Simulation summary

the Mg-Pd-Sn compound MgPdSn (Pnma) was studied in r2SCAN meta-GGA, where its solar-weighted absorptance of a planar surface equals 29 %, its LSPR quality factor −ε′/ε″ (λ = 633 nm) equals 1.00, its reflectance at 633 nm equals 71 %, its T_vis (daylight, 10 nm thick film) equals 33 % and its reflectance contrast between polarisations at 633 nm equals 3 points.
Within r2SCAN meta-GGA, AuO2 (gold dioxide) (P42/mnm) is found to have a solar-weighted absorptance of a planar surface of 48 % and a T_vis (daylight, 200 nm thick film) of 0.0 %.
Within r2SCAN meta-GGA, lithium strontium magnesium phosphide (Li5Sr4Mg11P4) (P4/nmm) is found to have a solar-weighted absorptance of a planar surface of 27 %, a LSPR quality factor −ε′/ε″ (λ = 532 nm) of 1.51, a reflectance at 532 nm of 68 %, a T_vis (daylight, 10 nm thick film) of 55 %, a reflectance contrast between polarisations at 532 nm of 4 points and a median-to-maximum ratio of the plasma frequencies along the three principal axes of 1.
the Li-Pt-Ga compound LiPt8Ga16 (Fm-3m) was studied in r2SCAN meta-GGA, where its solar-weighted absorptance of a planar surface equals 23 %, its LSPR quality factor −ε′/ε″ (λ = 633 nm) equals 2.31, its reflectance at 633 nm equals 82 %, its T_vis (daylight, 10 nm thick film) equals 51 %, its reflectance contrast between polarisations at 633 nm equals 0 points and its median-to-maximum ratio of the plasma frequencies along the three principal axes equals 1.